DFT results

AgAuPdSn (Pmn21) | PBEsol | mass density: 12.72 g/cm3 | ⟨d_NN⟩: 2.856 Å | unit-cell parameter a: 4.676 Å | b-axis length: 5.033 Å | cell parameter along the c axis: 5.881 Å | mean separation ⟨d⟩ between gold and its 12 closest neighbors: 2.909 Å
monoclinic BiSb (bismuth antimonide) (P2_1/m), (2+2) SL | PBE | mass density: 7.932 g/cm3 | ⟨d_NN⟩: 3.006 Å | unit-cell parameter a: 6.528 Å | b-axis length: 4.476 Å | cell parameter along the c axis: 9.510 Å | β (conventional cell): 94.75 ° [observed: BiSb (R-3m): density = 8.392 g/cm³ (284.15 K, specific gravity of Bi-Sb alloy)]